Q: What does r²SCAN give for the point defect Pb_Al in alpha-aluminum(III) oxide (R-3c) (spin magnetic moments of 1 and 0 μB in charge states 0 and -1, respectively) (remark: such values missed their lab check)?
A: The Franck–Condon relaxation energy in charge state 0 after a vertical transition from charge state -1 is 1.18 eV, the Huang–Rhys factor in charge state 0, starting from the geometry of charge state -1 is 25, the effective phonon energy at charge 0, 0/-1 configuration coordinate is 37 meV, the Franck–Condon relaxation energy in charge state -1 after a vertical transition from charge state 0 is 1.28 eV, the Huang–Rhys factor in charge state -1, starting from the geometry of charge state 0 is 27 and the effective phonon energy at charge -1, 0/-1 configuration coordinate is 37 meV.

Task: estimate the DD-r2SCAN result for V_O–Mg_Si in quartz (silicon(IV) oxide) (P3_221) (spin magnetic moments of 1 and 0 μB in charge states +1 and 0, respectively) (remark: such values missed their lab check).
Answer: Franck–Condon relaxation energy in charge state +1 after a vertical transition from charge state 0 1.53 eV, Huang–Rhys factor in charge state +1, starting from the geometry of charge state 0 35, effective phonon energy at charge +1, +1/0 configuration coordinate 37 meV, Franck–Condon relaxation energy in charge state 0 after a vertical transition from charge state +1 1.70 eV, Huang–Rhys factor in charge state 0, starting from the geometry of charge state +1 33 and effective phonon energy at charge 0, +1/0 configuration coordinate 45 meV

Q: What does HISS give for the point defect C_O in ordered Hf0.5Zr0.5O2 (Pc) (on the O sublattice with 2 Hf and 2 Zr neighbours, average bond length 2.19 Å, total magnetization 1 μB for q = -1 and 0 μB for q = -2) (remark: one charge is never the lowest (negative U); such values missed their lab check)?
A: The Franck–Condon relaxation energy in charge state -1 after a vertical transition from charge state -2 is 1.09 eV, the Huang–Rhys factor in charge state -1, starting from the geometry of charge state -2 is 29, the effective phonon energy at charge -1, -1/-2 configuration coordinate is 31 meV, the Franck–Condon relaxation energy in charge state -2 after a vertical transition from charge state -1 is 1.12 eV, the Huang–Rhys factor in charge state -2, starting from the geometry of charge state -1 is 29 and the effective phonon energy at charge -2, -1/-2 configuration coordinate is 32 meV.

Task: estimate the HSE result for the point defect W_i in monoclinic hafnium(IV) oxide (P2_1/c) (spin magnetic moments of 1 and 0 μB in charge states +1 and 0, respectively) (remark: the spin is unsure; such values missed their lab check).
Answer: Franck–Condon relaxation energy in charge state +1 after a vertical transition from charge state 0 0.90 eV, Huang–Rhys factor in charge state +1, starting from the geometry of charge state 0 27, effective phonon energy at charge +1, +1/0 configuration coordinate 26 meV, Franck–Condon relaxation energy in charge state 0 after a vertical transition from charge state +1 0.81 eV, Huang–Rhys factor in charge state 0, starting from the geometry of charge state +1 25 and effective phonon energy at charge 0, +1/0 configuration coordinate 25 meV

Task: estimate the HSE result for B_C–As_Si in 4H-carborundum (on the quasi-cubic site of C and the quasi-cubic site of Si, net spin 1 μB at charge +1 and 0 μB at charge 0) (remark: such values missed their lab check).
Answer: Franck–Condon relaxation energy in charge state +1 after a vertical transition from charge state 0 0.27 eV, Huang–Rhys factor in charge state +1, starting from the geometry of charge state 0 4.0, effective phonon energy at charge +1, +1/0 configuration coordinate 55 meV, Franck–Condon relaxation energy in charge state 0 after a vertical transition from charge state +1 0.37 eV, Huang–Rhys factor in charge state 0, starting from the geometry of charge state +1 5.0 and effective phonon energy at charge 0, +1/0 configuration coordinate 66 meV